{"formula": "BaH2TeO2F4", "sg": "Pmn21", "case": "(100) surface, 12.3 Å film", "xc": "HISS", "ionization energy [eV]": 8.40}